Calculated properties

Calculations on B2CaPt6 [P6/mmm] with PBEsol yield a calculated band gap of 0.00 eV.

Calculations on C8H8Br4 [P21/c] (under 2 GPa pressure) with r2SCAN+D3(BJ) yield a calculated band gap of 3.48 eV.

Calculations on EuGe2NiSn [I4mm] with rMS-RPBEl yield a calculated band gap of 0.00 eV.

With vdW-DF, we obtain for Si2WZr2 [P4/mbm] ((001) in-plane biaxial strain of +2.4%) a calculated band gap of 0.00 eV.

With PBEsol, we obtain for ZrCoNi6 [P4/mmm] a calculated band gap of 0.00 eV.

Calculations on As2O8PbTi [C2/m] (lattice parameters set to BaTiAs2O8 values) with DD-PBE0 yield a calculated band gap of 4.79 eV.

Calculations on MnPd [P4/mmm] ((001) in-plane biaxial strain of +2%) with PBEsol+DMFT (remark: not the ground state) yield a calculated band gap of 0.00 eV.

With r2SCAN0, we obtain for S8TiZr3 [R-3m] a calculated band gap of 2.21 eV.

Calculations on LaAuZnAs2 [P3m1] with MS1 yield a calculated band gap of 0.00 eV.

With AM05, we obtain for CdLa2MnO6 [R-3] a calculated band gap of 1.70 eV.

With r2SCAN, we obtain for Fe4Mn3 [I4/mmm] a calculated band gap of 0.00 eV.

With r2SCAN, we obtain for Hg2PoTe [P4/mmm] (uniaxial [110] strain of +3%, laterally clamped) a calculated band gap of 0.00 eV.

Measurements on KTaO3 (perovskite) find a band gap of 3.5 eV (indirect). Calculations on potassium tantalate (KTaO3) [R-3] with HSE06 yield a calculated band gap of 6.12 eV.

With AM05, we obtain for I4Rb2S [I4/mmm] a calculated band gap of 1.62 eV.

Calculations on Mo3Pd [Pm-3n] (on the lattice of Nb3Pd) with r2SCAN yield a calculated band gap of 0.00 eV.

In the lab, unstrained HfO2 (amorphous) shows a band gap of 5.7 eV (electron energy loss spectroscopy). With PBEsol, we obtain for cotunnite HfO2 [Pnma] (+3% biaxial strain in the (001) plane, other dimensions held) a calculated band gap of 3.29 eV.

With DD-RSH-CAM, we obtain for KLiTe2Zn [I-4m2] a calculated band gap of 2.84 eV.

When Ru2Si3 (orthorhombic, Pbcn) is measured, the band gap is 0.7 eV (resistivity vs temperature). With SCAN, we obtain for Ru2Si3 [P-3m1] a calculated band gap of 0.00 eV.

Calculations on Co4TaW4 [I4/mmm] (lattice parameters set to TaW4Mo4 values) with PBEsol yield a calculated band gap of 0.00 eV.

With HSE06, we obtain for Ca7Ni4Sr [P1] a calculated band gap of 0.00 eV.

With GAM, we obtain for PbMgSe2 [Cm] a calculated band gap of 1.19 eV.

Calculations on Bi2C2GaInO2 [P3m1] (lattice parameters set to Y2InGaC2O2 values) with HLE17 yield a calculated band gap of 1.15 eV.

Calculations on PtSe8Sn2V [P3m1] ([0001] axis strained uniaxially by -0.8%) with PBEsol yield a calculated band gap of 0.00 eV.

With HSE06, we obtain for BeZnSi2P4 [Fmm2] a calculated band gap of 1.57 eV.